Calculated properties

a mean-field microkinetic model on rev-vdW-DF2 (worse than guessing on published processes) predicts that thermal ALD of MoSi2 by sequential MoBr4, then Si2Cl6, then H2 exposures on Mo/Si-terminated tetragonal-phase MoSi2(110) (doses: 10 Pa for 2 s then 100 Pa for 10 s then 100 Pa for 10 s, with 5 s purges) (remark: this model missed its lab check; growth from the precursor alone may be false; some by-products' volatility is assumed; no growth of MoSi2; that may be false, as this functional puts deposition too far uphill) has a net GPC (Mo, 100 °C) of 0.00 atoms/nm² and a net GPC (Si, 100 °C) of 0.00 atoms/nm².

a mean-field microkinetic model on rev-vdW-DF2 (worse than guessing on published processes) predicts that Mo5Si3-on-Mo5Si3(110) thermal ALD (Si termination, Mo(N(CH3)2)4 first, SiH2I2 second) (doses: 10 Pa for 2 s then 100 Pa for 10 s, with 5 s purges) (remark: this model missed its lab check; growth from the precursor alone may be false; the model has no sink for the precursor's carbon, so any that stays limits growth; some by-products' volatility is assumed; no growth of Mo5Si3, with solid Si3N4 favoured; that may be false, as this functional puts deposition too far uphill; the precursor alone deposits more if its residues can form a compound; not yet steady) has a net GPC (Mo, 200 °C) of 0.077 atoms/nm² and a net GPC (Si, 200 °C) of 0.15 atoms/nm².

a mean-field microkinetic model on RPBE//rev-vdW-DF2 (worse than guessing on published processes) predicts that three-reactant thermal ALD of molybdenum on the Mo(111) facet, with a MoCl4 dose, then an O2 dose, then a H2 dose (doses: 10 Pa for 2 s then 100 Pa for 10 s then 100 Pa for 10 s, with 5 s purges) (remark: this model missed its lab check; saturation is unsure, as dense layers rebuild the surface; etching, with solid Mo4O11 favoured; that may be false, as this functional puts deposition too far uphill) has a net GPC (Mo, 400 °C) of -6.5 atoms/nm².